Crystal, System, Method, Remark, Spread (1σ) across sites of the vertical defect level above E_v for charge -1 to 0 [eV]
amorphous Hf2Si2O5N2, Ni on Si's site, HSE, this method missed its lab check in oxides; a learned potential made the glass, 0.30